First-principles data

Q: What does r2SCAN give for cubic CdAgMgY (F-43m, no. 216)?
A: The spectral reflectance R(λ) at 450 nm is 44 %, the spectral reflectance R(λ) at 550 nm is 31 %, the spectral reflectance R(λ) at 633 nm is 49 % and the spectral reflectance R(λ) at 650 nm is 55 %.